Simulation summary

formula & space group & functional & result \\
\hline
VSnZnF$_6$ & P$\bar{3}$1c, #163 & r²SCAN+U & ⟨μ$_{spin}$(V)⟩ including induced moments 3 μB \\
double perovskite Sc$_2$MnNiO$_6$ & - & r²SCAN+U & ⟨μ$_{spin}$(Ni)⟩ including induced moments 2 μB; ⟨μ$_{spin}$(Mn)⟩ including induced moments 3 μB \\
ScY$_2$Sb$_2$ & P4/mbm, #127 & DFT-r2SCAN & ⟨μ$_{spin}$(Y)⟩ including induced moments 0.26 μB; ⟨μ$_{spin}$(Sc)⟩ including induced moments 0.39 μB \\
AgCs$_2$F$_4$ & Cmce, #64 & DFT-r2SCAN & ⟨μ$_{spin}$(Ag)⟩ including induced moments 1 μB \\
FeMoVNb & F$\bar{4}$3m, #216 & DFT-r2SCAN & ⟨μ$_{spin}$(V)⟩ including induced moments 0.81 μB; ⟨μ$_{spin}$(Fe)⟩ including induced moments 1.63 μB \\
Nb$_2$FeS$_4$ & P$\bar{3}$m1, #164 & DFT-r2SCAN & ⟨μ$_{spin}$(Fe)⟩ including induced moments 3.49 μB \\
ScHfCoSi2 & C2/m & DFT-r2SCAN & ⟨μ$_{spin}$(Co)⟩ including induced moments 0.55 μB \\
juangodoyite Na$_2$CuC$_2$O$_6$ & - & r²SCAN+U & ⟨μ$_{spin}$(Cu)⟩ including induced moments 1 μB \\
Mn2ZrWO8 & Cmmm & DFT-r2SCAN & ⟨μ$_{spin}$(Mn)⟩ including induced moments 3.94 μB \\
Co3SnO8 & P63mc & r²SCAN+U & ⟨μ$_{spin}$(Co)⟩ including induced moments 1 μB \\
MgMnO3 & Pnma & r²SCAN+U & ⟨μ$_{spin}$(Mn)⟩ including induced moments 3 μB \\
V3Mo(PO4)6 & P1 & r²SCAN+U & ⟨μ$_{spin}$(Mo)⟩ including induced moments 2 μB \\